## Al₂Mg₃Si₃O₁₂ (No. 230), neutral Al-on-Si antisite defect, supercell size: 80 atoms, reference: pure elements
DFT-PBEsol results
ΔEf: 2.73 eV

## RaB₂SnO₆ (No. 148), neutral vacant Ra site, supercell size: 40 atoms, reference: pure elements
optB88-vdW results
remark: doubtful: it includes the strain energy of another functional's geometry
ΔEf: 10.78 eV

## SnPd₂La₂ (No. 127), (100) face, 3.9 Å thick film
hybrid DFT (HSE06) results
computed E_gap: 0.00 eV

## Ba₄SiGe₃N₈ (No. 81)
hybrid DFT (HSE06) results
crystal density: 6.153 g cm⁻³
average nearest-neighbor distance: 2.056 angstrom
unit-cell edge length a: 5.713 angstrom
unit-cell edge length c: 7.503 angstrom
mean interatomic distance between silicon and its 4 nearest neighbouring atoms: 1.768 angstrom
mean interatomic distance between germanium and its 4 nearest neighbouring atoms: 1.867 angstrom

## PtGdP (No. 187), (112̄0) face, 8.2 Å thick film
DFT-PBEsol results
average nearest-neighbor distance: 2.525 angstrom
height difference between the highest and lowest nuclei in the film: 6.240 angstrom
minimum interatomic distance: 2.322 angstrom

## AgRuSrP (No. 129), (100) face, 4.0 Å thick film
DFT (r2SCAN) results
mean density of states in a window of roughly ±0.2 eV centred on EF: 0.505 states/eV per atom

## V₂MgO₅ (No. 63)
DFT (r2SCAN) results
ΔHf: -2.73 eV atom⁻¹

## Mg3Ni4P4 (C2/m), Al substituting for Ni, 1 in 12
DFT (LDA) results
mean density of states in a window of roughly ±0.4 eV centred on EF: 0.387 states/eV per atom

## chalcopyrite CuInS2 (I-42d)
DFT (r2SCAN) results
crystal density: 4.745 g cm⁻³
average nearest-neighbor distance: 2.356 angstrom
unit-cell edge length a: 5.522 angstrom
unit-cell edge length c: 11.13 angstrom
mean interatomic distance between sulfur and its 4 nearest neighbouring atoms: 2.401 angstrom
lab value: density 4.74 g/cm³ (roquesite, chalcopyrite type, from X-ray cell), a = 5.528, c = 11.08 Å (chalcopyrite, 298 K)

## Hf₂GeAs₃ (No. 115), neutral vacant As site (5-fold site), supercell size: 24 atoms, reference: pure elements
DFT (LDA) results
remark: doubtful: it includes the strain energy of another functional's geometry
ΔEf: 2.89 eV

## GaZnAgSe₃ (No. 1)
PET-OMAD-S (machine-learned potential) results
G_Hill: 21.42 GPa
E_Hill: 57.27 GPa
ν_VRH: 0.337
longitudinal sound speed in the polycrystalline material: 3.942 km/s
vt (polycrystal): 1.954 km/s
Debye temperature (elastic): 227.4 K

## Sr2TiO3F2 (P4/nmm), (100) surface, 9.4 Å film
DFT (r2SCAN) results
electron affinity χ: 2.53 eV

## TaNb3B4 (Pm-3m)
DFT (r2SCAN) results
ΔHf: -0.69 eV atom⁻¹

## Al₅W (No. 182), Re on the Al site (site 2 of 3), with 10% rhenium
DFT-PBEsol results
mean density of states in a window of roughly ±0.4 eV centred on EF: 0.369 states/eV per atom

## AlRu₂LaO₆ (No. 31), (110) face, 8.9 Å thick film
DFT (r2SCAN) results
electron affinity χ: 3.88 eV

## Ra2AsI (R-3m)
hybrid DFT (HSE06) results
remark: doubtful
directionally averaged hole effective mass (harmonic mean): 1.324 m₀